According to r2SCAN+rVV10, an O vacancy with added 2 H near the interface of amorphous Al2O3 on SnO(001) (2.7 Å into the SnO from interface 1) (remark: one site in one model; includes a wider rearrangement of the stack; a lower state of another sort isn't counted; the passivant doesn't stay bonded at the defect; not checked against measurements) has a binding energy (positive if bound) relative to 2 separate atoms of interstitial H 5.3 Å into the SnO (Fermi level at the VBM of SnO) of 1.99 eV, a binding energy (positive if bound) relative to 2 separate atoms of interstitial H 5.3 Å into the SnO (Fermi level at mid-gap of SnO) of 1.99 eV and a binding energy (positive if bound) relative to 2 separate atoms of interstitial H 5.3 Å into the SnO (Fermi level at the CBM of SnO) of 1.99 eV.